formula  system  theory  bonded F–Br distance [Å]  shortest H···acceptor distance among hydrogen bonds accepted from O [Å]  Δz above the uppermost heavy atom of the adsorbate-free surface [Å]
hydroxylated α-Al2O3(0001), with 15.3 bridging OH per nm²  F atom (bonded to Br; accepting 2 H bonds from O; one of 3 alike) of intact adsorbed BrF3, coverage 0.73 per nm²  r²SCAN+rVV10  1.90  1.84  2.4